Computed values

crystal & system & method & remark & mixing energy relative to isostructural MoTe2 and MoSe2 sheets [meV atom⁻¹] \\
\hline
Mo3Te5Se & atomically thin sheet & PW91 & doubtful: it includes the strain energy of another functional's geometry & 5.931 \\
Mo3Te2Se4 & atomically thin sheet & PBE & doubtful: it includes the strain energy of another functional's geometry & 7.066 \\